Computed values

| crystal | symmetry | method | total magnetic moment per atom [μB/atom] |
|---|---|---|---|
| stannite-type CuMn₂InSe₄ | I4̄2m | DFT-r2SCAN | 0.0 |